DFT results

crystal  symmetry  system  theory  remark  result
HfZrO4  Pc  Ga on Hf's site next to La on Zr's site, polar orthorhombic phase, Hf and Zr in alternate (001) planes, charge -1, spin 1/2, about C1 symmetry, nucleus: Hf with 7 O at 2.02 to 2.31 Å, 2.12 Å from the atom with the most spin  DFT-HSE06  this charge is never the stable one; the isotropic part lacks core polarization  isotropic component of the ¹⁷⁷Hf hyperfine tensor -5.24 MHz; ¹⁷⁷Hf dipolar HFC A$_{dip}$ (A∥ = A$_{iso}$ + 2A_dip) 1.37 MHz
monoclinic zirconium(IV) oxide  P2$_{1}$/c  lanthanum–vacancy defect pair (La$_{Zr}$–V$_{O}$), charge -2, spin 1/2, on the O site with 3 Zr at a mean 2.09 Å, about C1 symmetry, nucleus: Zr with 7 O at 2.11 to 2.26 Å, 3.27 Å from the atom with the most spin  r²SCAN on HSE06 geometries  hardly checked against measurements for such a metal; the orbital term is left out, and may be large; the isotropic part lacks core polarization; in a test radical the isotropic part was over 25% off the all-electron value  ⁹¹Zr anisotropic hyperfine coupling constant b (A∥ = a + 2b) -5.52 MHz
Al3Sc  Pm-3m  free-standing 3.07 nm thick (111) film, 13 atomic layers, with 3.5 O atoms/nm² adsorbed in an ordered layer on the top face, 300 K, current along [10-1], by projection on atomic spheres  DFT-r2SCAN  -  ballistic conductance projected onto the O adsorbate, normalized to the total 0.8 %; relative contribution of atomic layer 1 from the top (aluminum and scandium) to the ballistic conductance 6.8 %; relative contribution of atomic layer 2 from the top (aluminum and scandium) to the ballistic conductance 7.4 %; relative contribution of atomic layer 3 from the top (aluminum and scandium) to the ballistic conductance 6.6 %; relative contribution of atomic layer 4 from the top (aluminum and scandium) to the ballistic conductance 7.2 %; relative contribution of atomic layer 5 from the top (aluminum and scandium) to the ballistic conductance 8.4 %
ordered Si$_{0.5}$Ge$_{0.5}$  F-43m  recoiling Si atom, single 29.7 eV recoil along [-1 0.15 0.55] in a 144-atom cell at 0 K, 4-fold Ge coordination, launched 46° from the vector to a bonded neighbour, initial line of flight passing 1.1 Å from the Ge atom 4.5 Å ahead  r²SCAN molecular dynamics  -  PKA kinetic energy at t = 3.97 fs 27.90 eV; PKA kinetic energy at t = 4.78 fs 27.18 eV; PKA kinetic energy at t = 7.29 fs 24.81 eV; PKA kinetic energy at t = 10.8 fs 22.81 eV; PKA kinetic energy at t = 16.22 fs 22.19 eV; PKA kinetic energy at t = 25.18 fs 10.72 eV
Ru$_{2}$Al$_{3}$  I4/mmm  Os$_{2}$Al$_{3}$-type, (110)[1-10] shear, other stress components relaxed  DFT-r2SCAN  -  relative change in shear-plane spacing at 18.6% shear strain 1.8 %; relative change in shear-plane spacing at 19.2% shear strain 1.9 %; relative change in shear-plane spacing at 20.1% shear strain 2.0 %; relative change in shear-plane spacing at 21% shear strain 2.1 %
(2×1)-reconstructed Ge(100) surface with each dimer atom capped by a single H  -  etch step (*Ge)2Ge(OH)2 + H2O(g) → (*Ge)Ge(OH)3 + *GeH (H2O breaking the Ge-Ge back bond; once the site has reacted with 1 H2O), 1.28 nm² slab model  rev-vdW-DF2//r²SCAN+rVV10  not checked against measurements  adsorption energy E$_{ads}$ before reaction (negative = exothermic) -0.48 eV; relative energy of the product (separated reactants = 0) 0.29 eV
Zn2SnO4 (P4122) with Mo on 3.12% of the Zn sites (7.7×10²⁰ cm⁻³)  -  periodic array of neutral dopants, site beside 6 O, at the undoped r2SCAN lattice, no spin-orbit coupling  TASK on r²SCAN geometries  the same calculation in HSE06 missed its lab check  Fermi energy measured from the top of the valence band 3.766 eV; upward shift of the absorption onset energy 0.858 eV; optical effective mass of the conduction electrons 0.424 m₀; ω$_{p}$ (unscreened) 1.58 eV
interstitial O in amorphous In-Ga-Zn-O with an In:Ga:Zn atomic ratio of 2:1:1  -  at a site where it rests at charge 0 as a peroxide ion, with O bonded to In at 2.18 Å, Ga at 2.19 Å, In at 2.24 Å, and O bonded to In at 2.11 Å  DD-PBE0  a learned potential made the glass; not checked against measurements, and a related check on crystals missed; a single hole may be bound too weakly; one site in one model; a lower form of another sort isn't counted  effective U of the defect -1.44 eV